Simulation summary

CuMnAl₂ (P4/mmm, no. 123) was studied in DFT-LDA, where its magnetic moment per atom equals 0.55 μB/atom.
Within WC, the (110) surface of RhCoAl2 (P4/mmm) (8.3 Å film) is found to have a magnetic moment per atom of 0.08 μB/atom.
A thin film exposing the (110) face of PtCo (roughly 11 Å in thickness, outermost Pt sites occupied by Pd) was studied in GGA-PBEsol, where its magnetic moment per atom equals 1.13 μB/atom.
Within LDA (VWN), the (001) surface of MnS (Fm-3m) (9.9 Å film) (remark: not the ground state) is found to have a magnetic moment per atom of 2.05 μB/atom.